Simulation summary

HfBeSi (#194) by r2SCAN → mass per unit volume 8.52 g/cm3, energy relative to competing phases -89 meV/atom, cohesive energy 5.63 eV atom⁻¹, DOS at EF 0.12 per eV per atom
Ba3YRuO6 (#167) by r2SCAN → mass per unit volume 6.51 g/cm3, energy relative to competing phases 19 meV/atom, cohesive energy 5.79 eV atom⁻¹
SnF4 (stannic fluoride) (#139) by optB86b-vdW → mass per unit volume 4.83 g/cm3, energy relative to competing phases -449 meV/atom [measured: density = 4.78 g/cm³ (tetragonal, 298 K)]
Mn2Fe2PS3 (#38) by r2SCAN → mass per unit volume 4.53 g/cm3, energy relative to competing phases 153 meV/atom, cohesive energy 4.16 eV atom⁻¹